When Se (space group P3121) is calculated with GGA-PBEsol, the volumetric mass density is 5.461 g cm⁻³, the mean NN distance is 2.439 angstrom, the a is 4.029 angstrom, the c lattice constant is 5.123 angstrom and the average Se-site bond length (2 nearest neighbors) is 2.439 angstrom. As measured, Se (P3121) has a density of 4.81 g/cm³ (hexagonal chains, 298 K) and a = 4.366, c = 4.954 Å (gray hexagonal).
When Mg2PbGeO4 (space group Cm) is calculated with rev-vdW-DF2, the volumetric mass density is 6.320 g cm⁻³, the mean NN distance is 2.019 angstrom, the a is 4.555 angstrom, the lattice parameter b is 4.444 angstrom, the c lattice constant is 10.20 angstrom and the conventional unit cell angle β is 92.56 °.
When Li2TaNbS6 (space group R3) is calculated with GGA-PBE, the volumetric mass density is 3.992 g cm⁻³, the mean NN distance is 2.394 angstrom, the a is 6.238 angstrom, the c lattice constant is 17.78 angstrom and the average S-site bond length (4 nearest neighbors) is 2.547 angstrom.
We ran GGA-PBEsol on MgCdZn2Se4 (space group Amm2) and found that its volumetric mass density is 4.646 g cm⁻³, its mean NN distance is 2.483 angstrom, its a is 4.131 angstrom, its lattice parameter b is 9.853 angstrom, its c lattice constant is 10.24 angstrom and its average Se-site bond length (4 nearest neighbors) is 2.530 angstrom.
When In2Al2As2SbP (space group P1) (P1 configuration, 56% heteroatomic pairs) is calculated with GGA-PBE, the volumetric mass density is 4.479 g cm⁻³, the mean NN distance is 2.522 angstrom, the a is 7.360 angstrom, the lattice parameter b is 8.507 angstrom and the c lattice constant is 10.41 angstrom.
We ran GGA-PBE on Pt3P2Se2 (space group I213) and found that its volumetric mass density is 8.119 g cm⁻³, its mean NN distance is 2.291 angstrom, its a is 8.701 angstrom and its average P-site bond length (6 nearest neighbors) is 2.558 angstrom.
We ran GGA-PBEsol on HfWN2 (space group P-6m2) and found that its volumetric mass density is 15.00 g cm⁻³, its mean NN distance is 2.190 angstrom, its a is 2.920 angstrom, its c lattice constant is 5.852 angstrom and its average Hf-site bond length (6 nearest neighbors) is 2.323 angstrom.
When MgZnAl4O8 (space group F-43m) is calculated with r2SCAN meta-GGA, the volumetric mass density is 4.101 g cm⁻³, the mean NN distance is 1.917 angstrom, the a is 8.079 angstrom and the average Al-site bond length (6 nearest neighbors) is 1.914 angstrom.